We ran r2SCAN on Cu4AlS4 (I-42m) and found that its R(450 nm) is 23 %, its R(550 nm) is 18 %, its R(633 nm) is 13 % and its R(650 nm) is 12 %.
We ran r2SCAN+rVV10 on C12H16NiS8 (P1) and found that its electron density-of-states effective mass is 2.4 mₑ, its N<sub>C</sub> (300 K) is 9.1e+19 per cm³, its energy separation to the next conduction band is 1.07 eV, its effective hole mass is 0.56 mₑ, its hole DOS effective mass is 1.1 mₑ and its N<sub>V</sub> (300 K) is 2.7e+19 per cm³.
When Cl₄PtRb₂ (P4/mmm, tetragonal) is calculated with r2SCAN+rVV10 shifted to the HSE06 gap, the long-wavelength refractive index is 1.71, the high-frequency dielectric constant ε<sub>∞</sub> is 2.92, the index of refraction at 589 nm is 1.74, the birefringence in the long-wavelength limit is 0.140, the birefringence at a wavelength of 589 nm is 0.153 and the Abbe number V<sub>d</sub> is 35.
We ran r2SCAN on Na1 O8 Rb1 Re2 (C2/m) and found that its energy above the hull (EAH) is 41 meV per atom, its cohesion energy is 5.28 eV atom⁻¹, its volumetric mass density is 4.93 g/cc and its formation energy with SOC is -1.965 eV atom⁻¹.